La2Rh4Ge3Si in P-4m2, Au replacing Rh (AuRh) (site 1 of 3), 1/16 substitution
functional: HSE06
substitution energy: 1.5 eV

MnCoS2 in P-4m2, sheet, 3 layers
functional: LDA
density of states within about 0.2 eV of the Fermi level: 0.669 states/eV per atom

KRhTe2 (potassium rhodium telluride) in P-3m1, Ru replacing Rh (RuRh), 1/9 substitution
functional: HSE06
remark: doubtful: it includes the strain energy of another functional's geometry
substitution energy: 1.4 eV

CdZnS2 (cadmium zinc sulfide) in P-4m2, neutral vacancy on the Cd sublattice (VCd), calculated in a cell of 32 atoms
functional: r²SCAN
remark: doubtful: the moment doesn't fit the electron count, so bands are partly filled on this k-mesh
net spin moment of the cell: 0.574 μB
largest spin moment on one atom: 0.078 μB

Ca2In2S5 (calcium indium sulfide) in P-3m1, two-dimensional structure, number of layers: 1
functional: mTASK
hole mass (harmonic mean over directions): 0.650 m_e

cubic ReO3 in Pm-3m, N replacing O (NO), 2.08% N doping
functional: HSE06
density of states within about 0.4 eV of the Fermi level: 0.169 states/eV per atom

PbO2 (lead oxide) in Pnma, Ta replacing Pb (TaPb), 1/8 substitution
functional: HSE06
density of states within about 0.4 eV of the Fermi level: 0.058 states/eV per atom

intermetallic Fe7Co in Fmmm
functional: PET-OMat-S (machine-learned potential)
remark: without LO-TO splitting
highest zone-center phonon frequency: 249 cm-1

WRh2Co in Ama2
functional: HSE06
density of states within about 0.4 eV of the Fermi level: 0.418 states/eV per atom
spin polarisation near the Fermi level: 15.54 %
largest spin moment on one atom: 1.935 μB

Th2NSbO in I-4m2, (100) surface, 8.0 Å film
functional: SCAN+rVV10
remark: doubtful: it includes the strain energy of another functional's geometry
surface energy: 1.6 J/m2

CdZnSnPbAs4 in I-4
functional: GGA-PBEsol
energy of mixing from CdZnSn2As4 and CdZnPb2As4 in the I-4 structure: 2.991 meV/atom

intermetallic MnRhBi3 in C2/m
functional: r²SCAN
density of states within about 0.4 eV of the Fermi level: 0.442 states/eV per atom
spin polarisation near the Fermi level: 1.01 %
largest spin moment on one atom: 4.341 μB